Calculated properties

When chlorine incorporated on the selenium sublattice (site 2 of 3) in La$_3$MnGaSe$_7$ (lanthanum manganese gallium selenide) (P6$_3$) (1 out of 28) is calculated with GGA-PBEsol (remark: not the ground state), the net spin moment of the cell is 19 μB and the largest spin moment on one atom is 4.198 μB.

When nickel incorporated on the silicon sublattice in ε-CoSi (1 out of 16) is calculated with GGA-PBEsol (remark: doubtful: the moment doesn't fit the electron count, so bands are partly filled on this k-mesh), the net spin moment of the cell is 2.22 μB and the largest spin moment on one atom is 0.345 μB.

We ran GGA-PBEsol on Cl substituting for S (site 1 of 3) in K2Sn2S5 (C2/c) (1 in 20) (remark: doubtful: the moment doesn't fit the electron count, so bands are partly filled on this k-mesh) and found that its net spin moment of the cell is 0.889 μB and its largest spin moment on one atom is 0.086 μB.

We ran r2SCAN+D3(BJ) on S substituting for O in BaCuO6I (P312) (16.7% S) and found that its net spin moment of the cell is 2 μB and its largest spin moment on one atom is 0.908 μB.

When S substituting for Br (2-fold site) in InCdBr3 (Pnma) (1 in 24) is calculated with r2SCAN meta-GGA, the net spin moment of the cell is 1 μB and the largest spin moment on one atom is 0.260 μB.

We ran GGA-PBEsol on Te substituting for Br (next to 2 Bi) in Cs3Bi2Br9 (P-3m1) (1 in 18) and found that its net spin moment of the cell is 1 μB and its largest spin moment on one atom is 0.413 μB.

We ran DFT-LDA on iodine incorporated on the sulfur sublattice (site 1 of 3) in orthorhombic ZnCu$_2$SiS$_4$ (12.5% I-doped) (remark: doubtful: the moment doesn't fit the electron count, so bands are partly filled on this k-mesh) and found that its net spin moment of the cell is 0.846 μB and its largest spin moment on one atom is 0.391 μB.

We ran r2SCAN meta-GGA on silicon incorporated on the oxygen sublattice (next to 1 Sn) in Ruddlesden-Popper SnBa$_2$O$_4$ (I4/mmm) (1 out of 20) and found that its net spin moment of the cell is 2 μB and its largest spin moment on one atom is 0.752 μB.

We ran HISS on gallium incorporated on the magnesium sublattice in MgAu$_2$F$_8$ (magnesium gold fluoride) (P2$_1$/c) (1 out of 4) and found that its net spin moment of the cell is 1 μB.

We ran r2SCAN+D3(BJ) on Te substituting for I in SbSeI (Pnma) (8.33% Te) and found that its net spin moment of the cell is 0.999 μB and its largest spin moment on one atom is 0.389 μB.

We ran r2SCAN meta-GGA on Ge substituting for Bi in Bi6MoO12 (R-3) (1 in 18) and found that its net spin moment of the cell is 1 μB and its largest spin moment on one atom is 0.495 μB.

When copper incorporated on the nickel sublattice in NiC$_2$O$_4$ (P2$_1$/c) (1 out of 4) is calculated with MS1 (remark: not the ground state), the net spin moment of the cell is 7 μB and the largest spin moment on one atom is 1.744 μB.